First-principles data

- adsorbate-free Cu(100) surface, ordered monolayer of the phosphonic acid C4H11O3P (R-PO(OH)2 → RPO3H* + ½ H2, R = butyl), 5.26 molecules per nm², 2 per cell: rev-vdW-DF2 (remark: not checked against measurements) substrate workfunction (WF) before SAM deposition 4.81 eV
- adsorbate-free Mo(110) surface, ordered monolayer of the carboxylic acid C13H23F3O2 (R-COOH → RCOO* + ½ H2, R = 12,12,12-trifluorododecyl), 4.77 molecules per nm², 1 per cell: r2SCAN+rVV10 on rev-vdW-DF2 geometries (remark: not checked against measurements) substrate workfunction (WF) before SAM deposition 4.76 eV
- adsorbate-free W(110) surface, ordered monolayer of the carboxylic acid C12H24O2 (R-COOH → RCOO* + ½ H2, R = undecyl), 3.54 molecules per nm², 1 per cell: BEEF-vdW on rev-vdW-DF2 geometries (remark: not checked against measurements) substrate workfunction (WF) before SAM deposition 5.06 eV
- adsorbate-free Ag(111) surface, ordered monolayer of the thiol C2H6S (R-SH → RS* + ½ H2, R = ethyl), 4.63 molecules per nm², 1 per cell: BEEF-vdW on rev-vdW-DF2 geometries (remark: not checked against measurements) substrate workfunction (WF) before SAM deposition 4.65 eV